DFT results

At the r2SCAN+rVV10 level, K8As2Po (Immm) shows an electrons per atom (filled shells, K 3p) of 6.0, a band centre from the valence band top (filled shells, K 3p) of -14.92 eV, an electrons per atom (filled shells, As 4s) of 1.8, a band centre from the valence band top (filled shells, As 4s) of -8.41 eV, an electrons per atom (filled shells, As 4p) of 4.8 and a band centre from the valence band top (filled shells, As 4p) of -0.31 eV.
At the r2SCAN level, Hf₂V₃Co (R-3m) shows a volume of 15.4 Å³/atom.
At the r2SCAN+rVV10 level, antifluorite dipotassium hexabromorhenate shows a distance to the next valence band of its spin of 0.19 eV.
According to r2SCAN, BiMgSc₂O₆ (R3) has a magnetic moment of 0.00 μB/atom.
According to r2SCAN, Fe₂Ni₃ (Fdd2) has a nearest neighbours (Fe–Ni) of 2.38 Å.
According to r2SCAN, SmOCl (P4/nmm) has an electron density of states mass of 0.52 m_e, an effective density of conduction states at 300 K of 9.5e+18 per cm³, a distance to the next conduction band of 0.36 eV, a hole mass of 2.0 m_e, a hole density of states mass of 7.9 m_e and an effective density of valence states at 300 K of 5.5e+20 per cm³.
At the r2SCAN+rVV10 level, C₃₀H₃₆Cl₄Mn₂N₆ (P-1) shows a mean spins with what they induce (Mn) of 5 μB.
At the r2SCAN+rVV10 level, Cs₂NaInI₆ (Fm-3m) shows an electron density of states mass of 0.27 m_e, an effective density of conduction states at 300 K of 3.4e+18 per cm³, a distance to the next conduction band of 3.40 eV, a hole mass of 1.3 m_e, a hole density of states mass of 5.0 m_e and an effective density of valence states at 300 K of 2.8e+20 per cm³.
According to r2SCAN, VPd₆Bi (P4/mmm) has a resistivity times mean free path along worst axis of 18.9 ×10⁻¹⁶ Ω m².
At the r2SCAN level, Hf₂VPd (P4/mmm) shows a field gradient Vzz (Hf) of 3.50 ×10²¹ V/m², a field gradient's asymmetry (Hf) of 0.33, a quadrupole coupling size (Hf) of 285 MHz, a highest NQR line (Hf) of 60.5 MHz, a field gradient Vzz (V) of 3.86 ×10²¹ V/m² and a field gradient's asymmetry (V) of 0.05.
At the HSE06 level, Ba₃ScIr₂O₉ (P-3m1) shows a computed least direct gap of 0.59 eV.
According to r2SCAN+rVV10 shifted to the HSE06 gap, Na₂PuSbSe₄ (P2/m) has a refractive index at long wavelengths of 2.80, an electronic permittivity of 7.83, a refractive index at 589 nm of 3.12, a birefringence at long wavelengths of 0.319, a birefringence at 589 nm of 0.458 and an onset of direct absorption at 1 per μm of 1.92 eV.